{"compound": "FeRhAg", "space_group": "P4/nmm", "method": "SCAN+rVV10", "remark": "not the ground state", "DOS within ~0.2 eV of EF [states/eV per atom]": 0.945, "near-EF spin polarization [%]": -14.62, "largest on-site spin moment [Bohr magnetons]": 3.115}
{"compound": "W7Si", "space_group": "Fmmm", "method": "r2SCAN", "theoretical electronic band gap [eV]": 0.00}
{"compound": "Ca2Pd3AgGa4", "space_group": "P-4m2", "system": "+1% biaxial strain in the (001) plane", "method": "PET-OMAD-S (machine-learned potential)", "atomic volume [Å3/atom]": 18.9}
{"compound": "SrAg2", "space_group": "P6/mmm", "method": "r2SCAN", "formation energy per atom [eV atom⁻¹]": -0.28}
{"compound": "Ti2Ta2Ru2Co3Ni3", "space_group": "P1", "method": "r2SCAN+rVV10", "remark": "doubtful: it includes the strain energy of another functional's geometry", "formation energy per atom [eV atom⁻¹]": -0.19}
{"compound": "Hf3Co", "space_group": "Cmcm", "method": "PET-OMat-S (machine-learned potential)", "formation energy per atom [eV atom⁻¹]": -0.23}
{"compound": "CdZrN2", "space_group": "P3m1", "method": "r2SCAN", "hole effective mass mh* harmonically averaged over directions [m_e]": 0.453, "Voigt–Reuss–Hill shear modulus [GPa]": 60.09, "Young's modulus (Voigt–Reuss–Hill average) [GPa]": 161.7, "C11 [GPa]": 315.0, "C12 [GPa]": 117.6}
{"compound": "Hf8Ru3Pd", "space_group": "P4/mmm", "method": "BLYP", "remark": "doubtful: it includes the strain energy of another functional's geometry", "formation energy per atom [eV atom⁻¹]": -0.47}
{"compound": "Cd3HgTe4", "space_group": "Amm2", "method": "r2SCANh", "theoretical electronic band gap [eV]": 1.07, "measured": "Cd0.75Hg0.25Te (alloy, F-43m): optical gap = 1.15 eV (film, electrodeposited as x = 0.72, annealed at 300 C with Hg loss, optical absorption)"}
{"compound": "MgPb3Se2Te2", "space_group": "R3m", "method": "PBEsol", "atomic volume [Å3/atom]": 28.9}
{"compound": "MgTiGe2O7", "space_group": "C2", "method": "HSE06", "theoretical smallest valence-to-conduction band gap at the same k-point [eV]": 5.369}
{"compound": "ZrPtS4", "space_group": "C2/m", "method": "rVV10", "hole effective mass mh* harmonically averaged over directions [m_e]": 0.824, "energy relative to the ordered P2/m structure [meV/atom]": -18.02}